Computed values

- Cu6AgCo (P4/mmm), (001) biaxial strain, ε = -1%: SevenNet-0 (machine-learned potential) strain energy 0.813 meV per atom, average in-plane stress (tensile positive) -1.062 GPa
- MgGeSb2 (Pna2_1), (001) biaxial strain, ε = +0.5%: PET-OMat-S+D3(BJ) (machine-learned potential) strain energy 0.392 meV per atom, average in-plane stress (tensile positive) 0.401 GPa
- chalcopyrite InCuSe2, -2% [001] uniaxial strain: PBE strain energy 1.147 meV per atom
- MAX-phase GaTa2C, -1% [0001] uniaxial strain: PET-MAD-S 1.6 (machine-learned potential) strain energy 0.902 meV per atom, applied uniaxial stress (σ > 0 for tension) -2.047 GPa
- Mg2ZnO3 (Immm), -0.8% biaxial strain in the (010) plane: PET-OMAD-S (machine-learned potential) strain energy 1.226 meV per atom, average in-plane stress (tensile positive) -2.596 GPa
- ordered Sn0.5Ge0.5 (P6_3mc), -1.6% [11-20] uniaxial strain: PBE strain energy 1.815 meV per atom, applied uniaxial stress (σ > 0 for tension) -1.208 GPa
- ScY3O6 (R3), (10-10) biaxial strain, ε∥ = +1%, ε⊥ = 0: PBEsol strain energy 2.354 meV per atom, average in-plane stress (tensile positive) 3.148 GPa
- Sb2SSeI2 (Pmn21), +3.6% shear strain between [100] and [001]: SevenNet-0+D3(BJ) (machine-learned potential) strain energy 1.430 meV per atom, stress in shear 0.422 GPa
- SnAl6ZnN8 (Pm), -1.5% [010] uniaxial strain: SevenNet-l3i5 (machine-learned potential) strain energy 2.039 meV per atom, applied uniaxial stress (σ > 0 for tension) -3.863 GPa
- TiO2 (P3_221), (0001) biaxial strain, ε = -0.8%: PBEsol strain energy 0.630 meV per atom, average in-plane stress (tensile positive) -0.535 GPa
- ordered Sn0.5Si0.5C (P3m1), -1.5% [1-100] uniaxial strain: PET-MAD-S 1.6 (machine-learned potential) strain energy 2.856 meV per atom, applied uniaxial stress (σ > 0 for tension) -4.625 GPa
- half-Heusler NiHfSi, +0.75% [001] uniaxial strain: optB86b-vdW strain energy 0.596 meV per atom, applied uniaxial stress (σ > 0 for tension) 1.663 GPa
- 3R-GaSe, (0001) biaxial strain, ε = -1.6%: PBE+D3(BJ) strain energy 4.848 meV per atom, average in-plane stress (tensile positive) -1.893 GPa
- Cd3SeTe2 (C222), -1.5% biaxial strain in the (100) plane: bond-order (force field) (remark: doubtful: it relaxed to a cell whose proportions differ from the given one's by over 8%) strain energy 3.654 meV per atom, average in-plane stress (tensile positive) -1.412 GPa
- Ga3InPAs3 (Pmm2), +3% [010] uniaxial strain, lateral dimensions fixed: PET-OMAD-S (machine-learned potential) strain energy 7.168 meV per atom, applied uniaxial stress (σ > 0 for tension) 3.196 GPa
- SnZn2SiO6 (R3), (0001) biaxial strain, ε = +1%: rigid-ion Morse (force field) strain energy 2.669 meV per atom, average in-plane stress (tensile positive) 4.144 GPa
- TeSe (P3221), -1.6% biaxial strain in the (0001) plane: PET-OMat-S+D3(BJ) (machine-learned potential) strain energy 1.337 meV per atom, average in-plane stress (tensile positive) -0.486 GPa
- WS2, sheet, +0.5% in-plane uniaxial strain perpendicular to the shortest lattice vector: MACE-MPA-0+D3(BJ) (machine-learned potential) strain energy 0.342 meV per atom, 2D uniaxial stress σ (positive in tension) 0.756 N/m
- BAlSb2 (R3m), +0.5% biaxial strain in the (0001) plane: MACE-MPA-0 (machine-learned potential) strain energy 0.309 meV per atom, average in-plane stress (tensile positive) 0.415 GPa
- Ge2SiN4 (Cc), -1.5% biaxial strain in the (001) plane: PBEsol (remark: doubtful) strain energy 7.145 meV per atom
- orthorhombic NiGe (Pnma), +3.38% shear strain between [100] and [010]: PET-OMAD-S (machine-learned potential) strain energy 5.081 meV per atom, stress in shear 3.700 GPa
- AlB7N8 (Cm), +3% biaxial strain in the (001) plane, other dimensions held: GFN1-xTB (tight binding) strain energy 28.62 meV per atom, average in-plane stress (tensile positive) 21.94 GPa
- Si2GeO6 (C222), -0.8% uniaxial strain along [100]: rigid-ion Morse (force field) strain energy 0.357 meV per atom, applied uniaxial stress (σ > 0 for tension) -0.969 GPa
- PtSe2, sheet, +1% in-plane uniaxial strain perpendicular to the shortest lattice vector: PBEsol+SOC strain energy 0.820 meV per atom, 2D uniaxial stress σ (positive in tension) 0.686 N/m
- CaF2-type NiSi2, (111) biaxial strain, ε = +3%: vdW-DF-C09 (remark: doubtful) strain energy 17.95 meV per atom
- Nb2YLaO8 (C2), -0.5% [010] uniaxial strain: MACE-MPA-0 (machine-learned potential) strain energy 0.140 meV per atom, applied uniaxial stress (σ > 0 for tension) -0.679 GPa
- RbCs3ClI3 (R-3m), (10-10) biaxial strain, ε = +2%: MACE-MPA-0 (machine-learned potential) strain energy 2.090 meV per atom, average in-plane stress (tensile positive) 0.352 GPa
- NaCl-type LaN, -1.2% [001] uniaxial strain: PBEsol strain energy 1.325 meV per atom, applied uniaxial stress (σ > 0 for tension) -2.211 GPa
- Ti2ZrSr3O9 (P-3m1), (11-20) biaxial strain, ε = -1.5%: PET-OMAD-S (machine-learned potential) strain energy 5.866 meV per atom, average in-plane stress (tensile positive) -5.150 GPa
- cubic PbCsBr3 (Pm-3m), strained +1.8% in shear between [110] and [001]: PBE+D3 strain energy 0.285 meV per atom, stress in shear 0.121 GPa
- demicheleite-(Cl) (BiSCl), +3% [010] uniaxial strain: PET-MAD-S 1.6+D3(BJ) (machine-learned potential) strain energy 3.801 meV per atom, applied uniaxial stress (σ > 0 for tension) 1.598 GPa
- beta-Sn3N4 (P6_3/m), (0001) biaxial strain, ε∥ = +3%, ε⊥ = 0: PET-MAD-S 1.6 (machine-learned potential) strain energy 23.77 meV per atom, average in-plane stress (tensile positive) 7.339 GPa